Calculated properties

r2SCAN gives ScMgRu4Ga2 (P4/mmm) an average partial charge on scandium by Bader partitioning of 1.50 e, an average partial charge on magnesium by Bader partitioning of 1.58 e, an average partial charge on ruthenium by Bader partitioning of -0.90 e and an average partial charge on gallium by Bader partitioning of 0.25 e.